Formula & Symmetry & System & Method & Remark & Result \\
\hline
gaseous AlH(CF3) & - & name: hydrido(trifluoromethyl)aluminium & binary-encounter-Bethe (BEB) theory on Hartree-Fock orbitals with an ωB97M-V threshold & not checked against measurements & 10 eV total electron ionisation (EI) cross-section 0.236 Å²; 12 eV total electron ionisation (EI) cross-section 0.524 Å²; 15 eV total electron ionisation (EI) cross-section 1.06 Å²; 20 eV total electron ionisation (EI) cross-section 2.15 Å²; 30 eV total electron ionisation (EI) cross-section 4.35 Å²; 50 eV total electron ionisation (EI) cross-section 6.50 Å² \\
amorphous 1:1:4 indium-gallium-zinc oxide & - & O atom (bonded to 1 In and 3 Zn; 3.89 Å from the defect) at interstitial H (charge +1; as a hydroxyl; nearest metals Zn at 2.5 Å, In at 2.6 Å, Ga at 2.7 Å, In at 2.8 Å and Zn at 2.9 Å) & DFT-r2SCAN & such values missed their lab check; a learned potential made the glass & oxygen-17 quadrupolar coupling C_Q -1.36 MHz; EFG asymmetry parameter η 0.71 \\
Ru(0001), with a quarter layer of O in hcp hollows (2×2) & - & etch step HCl(g) → Cl (on 1 Ru) + H (on 1 O) (HCl splitting its H-Cl bond, starting over Ru and O), surface unit cell of 1.01 nm² & r²SCAN+rVV10 & not checked against measurements & adsorption energy before reaction (negative if bound) -0.74 eV; reaction energy from the separated reactants to the product -1.25 eV \\
an O vacancy with 2 N in place of 2 O beside it near the interface of amorphous HfO2 on amorphous In2O3 & - & 2.0 Å into the amorphous HfO2 from interface 1 & HISS & one site in one model; the same calculation in HSE06 missed its lab check & +2/0 trap level above the valence band edge of amorphous In$_{2}$O$_{3}$ 2.75 eV \\
Cr(CO)$_{6}$ on clean Cu(111) & - & not dissociated, surface concentration 1.14E14 cm-2 & r²SCAN+rVV10 & at best metastable, as a reacted form is lower in r2SCAN+rVV10 & d$_{min}$(O_ads···Cu_surf), nonbonded 2.99 Å \\
Ti(HCl)(NH)Cl$_{2}$* on N/Ti-terminated TiN(100) & - & - & rev-vdW-DF2 & some starts fell apart, so it may be short-lived & titanium–nitrogen bond length in the adsorbate 1.80 Å; nitrogen–hydrogen bond length in the adsorbate 1.02 Å \\
W3NiB3 & Cmcm & r2SCAN structure, axes a < b < c & DFT-PBEsol & - & ballistic conductance per unit area across the (111) plane 0.497 ×10¹⁵ S/m² \\
borophosphosilicate glass (BPSG) with 3 B and 2 P atoms per 14 Si atoms (Si$_{28}$B$_{6}$P$_{4}$O$_{75}$ cell) & - & reaction P=O + NH3 → P(NH2)-OH of one molecule with one P=O bond, for one 1.45 Å bond taken as typical, with the attacked P fourfold coordinated by O at 1.45, 1.57, 1.57 and 1.60 Å and the doubly bonded O 1-fold coordinated by P & r²SCAN+rVV10 & this method missed its lab check on reaction energies; the glass is a bond-switching model & net reaction energy E$_{rxn}$ (reference: molecule in vacuum and empty glass matrix, negative values favorable) 0.66 eV \\
wurtzite AlN with 16.7% Zn and 16.7% Si on the cation sublattice & - & relaxed lattice parameters and positions (zero stress), one Al$_{32}$Zn$_{8}$Si$_{8}$N$_{48}$ SQS, no configurational averaging & DFT-r2SCAN & - & static dielectric constant perpendicular to c at fixed strain 8.56; static dielectric constant along c at fixed strain 9.73 \\
rhombohedral LAO & R-3c & Cu$_{\mathrm{Al}}$, minimum-energy configuration at every charge state & DD-r²SCAN & rough, as the host's stress is far from linear; the supercell may bias an open shell's anisotropy; not checked against measurements & dΔE_f/dε for (001) in-plane biaxial strain (positive in tension), q = -1, ε$_{F}$ = 0 at the VBM -181 meV/%; minimum ∂E$_{form}$/∂ε over orientations, uniaxial tension along [100] with lateral relaxation, charge state -1, Fermi level at E$_{v}$ -53 meV/%; max. dE_f/dε over orientations (uniaxial stress ∥ [100], tensile ε > 0, q = -1, E$_{F}$ = E$_{VBM}$) -35 meV/% \\
single Ag_ad on bare, dimerized Ge(100) (buckled, p(2×2)) & - & unreacted adsorbed state & r²SCAN+rVV10 & this method missed its lab check; may include a change of the surface itself & adsorption energy relative to the isolated gas-phase atom (positive = exothermic) 2.31 eV \\
a-InGaZnO$_{4}$ (cooling rate 3 K/ps) & - & O atom (bonded to 3 In and 1 Zn; 3.27 Å from the defect) at interstitial H (charge -1; as H on metal; nearest metals Zn at 1.6 Å, In at 1.8 Å, In at 3.4 Å, In at 3.4 Å and Zn at 3.4 Å) & DFT-r2SCAN & such values missed their lab check; a learned potential made the glass; usually not the lowest form at this charge; includes a lasting rearrangement of the glass & oxygen-17 quadrupolar coupling C_Q 2.16 MHz; EFG asymmetry parameter η 0.32 \\